Computed values

[r2SCAN+rVV10] AgSnSe2 (I41/amd): rigidity modulus = 27 GPa, E-modulus = 73 GPa